Calculated properties

formula & symmetry & theory & mean distance from the P site to its 4 nearest neighbours [Å] \\
\hline
Al$_2$GaIn$_2$P$_5$ & Cm, no. 8 & PBEsol & 2.437 \\